Calculations on BiSbTeSe₂ (R3m, No. 160) with DFT-r2SCAN yield a ρ of 6.56 g/cm^3, a ΔE vs. competing phases of 51 meV per atom and a cohesive energy of 2.69 eV per atom.
Calculations on Lu₂Zn₅Hf₅F₃₆ (P1̄, No. 2) with PBE0 yield a ρ of 4.25 g/cm^3 and a ΔE vs. competing phases of 42 meV per atom.
Calculations on Fe₃Ni₂Pt₆Sn₂ (I4̄3m, No. 217) with DFT-r2SCAN yield a ρ of 14.46 g/cm^3, a ΔE vs. competing phases of 225 meV per atom, a cohesive energy of 5.09 eV per atom and a total density of states (TDOS) at E_F of 0.42 per eV per atom.
Calculations on RbTcN₂ (Fd3̄m, No. 227) with DFT-r2SCAN yield a ρ of 4.53 g/cm^3, a ΔE vs. competing phases of 17 meV per atom, a cohesive energy of 4.44 eV per atom and a total density of states (TDOS) at E_F of 0.37 per eV per atom.
With DFT-r2SCAN, we obtain for Li4Al2Ti5Nb4O25 (Cmc21) a ρ of 3.97 g/cm^3, a ΔE vs. competing phases of 35 meV per atom and a cohesive energy of 6.37 eV per atom.
Calculations on Zn3MoO4 (P42/mmc) with r2SCAN+U yield a ρ of 5.93 g/cm^3 and a ΔE vs. competing phases of 79 meV per atom.
With DFT-r2SCAN, we obtain for MgPtBi (F4̄3m, No. 216) a ρ of 10.53 g/cm^3, a cohesive energy of 3.83 eV per atom and a total density of states (TDOS) at E_F of 0.37 per eV per atom.
With DFT-r2SCAN, we obtain for TiAuIn (F4̄3m, No. 216) a ρ of 9.60 g/cm^3, a ΔE vs. competing phases of 4 meV per atom and a cohesive energy of 3.89 eV per atom.
Calculations on La₆YCd (P6̄, No. 174) with DFT-r2SCAN yield a ρ of 6.20 g/cm^3, a ΔE vs. competing phases of 57 meV per atom, a cohesive energy of 3.66 eV per atom and a total density of states (TDOS) at E_F of 1.19 per eV per atom.
Calculations on TlMoBr₄ (P2₁/c, No. 14) with DFT-r2SCAN yield a ρ of 5.43 g/cm^3, a ΔE vs. competing phases of 13 meV per atom and a cohesive energy of 3.03 eV per atom.
Calculations on HfZrCu (C2/m) with DFT-r2SCAN yield a ρ of 9.75 g/cm^3, a ΔE vs. competing phases of 0 meV per atom, a cohesive energy of 5.46 eV per atom and a total density of states (TDOS) at E_F of 0.51 per eV per atom.
Calculations on V₂Si₂O₇ (P1̄, No. 2) with r2SCAN+U yield a ρ of 3.77 g/cm^3 and a ΔE vs. competing phases of 44 meV per atom.
Calculations on CsSbS₂ (C2/c, No. 15) with r2SCAN+rVV10 yield a ρ of 3.73 g/cm^3, a ΔE vs. competing phases of 27 meV per atom and a cohesive energy of 3.30 eV per atom.
Calculations on IrPtP₃S (P2₁, No. 4) with DFT-r2SCAN yield a ρ of 9.19 g/cm^3, a ΔE vs. competing phases of 23 meV per atom and a cohesive energy of 5.14 eV per atom.
Calculations on NiZn₂ (Pnma, No. 62) with DFT-r2SCAN yield a ρ of 8.55 g/cm^3, a ΔE vs. competing phases of 35 meV per atom, a cohesive energy of 2.72 eV per atom and a total density of states (TDOS) at E_F of 0.43 per eV per atom.
With r2SCAN+rVV10, we obtain for NaLi₂YP₂ (P3̄m1, No. 164) a ρ of 2.98 g/cm^3, a ΔE vs. competing phases of 9 meV per atom and a cohesive energy of 3.71 eV per atom.
With r2SCAN+rVV10, we obtain for HgP₂ (I4₁22, No. 98) a ρ of 6.57 g/cm^3, a ΔE vs. competing phases of 23 meV per atom, a cohesive energy of 2.59 eV per atom and a total density of states (TDOS) at E_F of 0.06 per eV per atom.
Calculations on Li₂MgSe₂ (P4₂/nmc, No. 137) with r2SCAN+rVV10 yield a ρ of 3.10 g/cm^3, a ΔE vs. competing phases of 58 meV per atom and a cohesive energy of 3.48 eV per atom.
With DFT-r2SCAN, we obtain for Al3BC (Pnma) a ρ of 2.86 g/cm^3, a ΔE vs. competing phases of -75 meV per atom and a cohesive energy of 5.11 eV per atom.
Calculations on Cu₃In₉Se₁₄ (P1, No. 1) with DFT-r2SCAN yield a ρ of 5.30 g/cm^3, a ΔE vs. competing phases of 21 meV per atom and a cohesive energy of 3.25 eV per atom.
With DFT-r2SCAN, we obtain for HfSn(BO₃)₂ (P1̄, No. 2) a ρ of 5.60 g/cm^3 and a cohesive energy of 6.56 eV per atom.
With r2SCAN+rVV10, we obtain for BiAlSe₂ (R3̄m, No. 166) a ρ of 6.59 g/cm^3, a ΔE vs. competing phases of 71 meV per atom, a cohesive energy of 3.60 eV per atom and a total density of states (TDOS) at E_F of 0.12 per eV per atom.
With r2SCAN+rVV10, we obtain for TaSb₃O₈ (P1̄, No. 2) a ρ of 7.17 g/cm^3, a ΔE vs. competing phases of 2 meV per atom and a cohesive energy of 5.31 eV per atom.
With DFT-r2SCAN, we obtain for YGaN2 (I-42d) a ρ of 5.84 g/cm^3, a ΔE vs. competing phases of 248 meV per atom and a cohesive energy of 5.19 eV per atom.